CoCu2 in I4/mmm (-1% biaxial strain in the (110) plane) was studied in DFT (PBEsol), where its volume equals 11 A^3/atom. HgZnCrO4 in P4322 was studied in PBE+U, where its unit cell dimension a equals 6.260 Å and its c lattice constant equals 8.873 Å. Within DFT-LDA, SrHf5 in P2/m (+2.25% uniaxial strain along [010], other dimensions held) is found to have a DOS within ~0.2 eV of E_F of 1.262 states/eV per atom. WMoTe4 in P-6m2 was studied in PBE+D3(BJ), where its m_e* equals 0.42 m_0. Within DFT (PBEsol), Ni3Cu3Sn2 in Amm2 is found to have a unit cell dimension a of 4.246 Å, a b lattice parameter of 5.356 Å, a c lattice constant of 9.186 Å, a D_calc of 9.605 g/cc, a nearest-neighbor distance averaged over all atoms of 2.542 Å and a minimum first-shell distance around Sn of 2.609 Å. Within PBE+U, Sr2TiMnO6 in P4/mmm (at 4 GPa) (remark: not the ground state) is found to have a maximum site-projected spin moment of 2.957 μB. Within r²SCAN+D3(BJ), ordered SnS1.75Te0.25 in P3m1 is found to have a ΔH_f of -0.5 eV atom⁻¹. Within DFT (PBEsol), W3Ta3PtAg in Pmmm is found to have a DOS within ~0.2 eV of E_F of 0.778 states/eV per atom. rock-salt MgSe in Fm-3m (+1.5% uniaxial strain along [110], other dimensions held) was studied in PET-OMat-S+D3(BJ) (machine-learned potential), where its strain energy equals 1.693 meV per atom and its uniaxial stress σ (positive in tension) equals 1.806 GPa. Within DFT (PBEsol), Si2CGe in P-4m2 is found to have a DOS within ~0.2 eV of E_F of 0.131 states/eV per atom. Within MACE-MPA-0 (machine-learned potential), tetragonal BaNi2As2 in I4/mmm (+1% uniaxial strain along [001]) is found to have a strain energy of 0.229 meV per atom and a uniaxial stress σ (positive in tension) of 0.346 GPa. Within r2SCAN meta-GGA, Au2Ag2In in P3m1 is found to have a calculated band gap of 0.0 eV.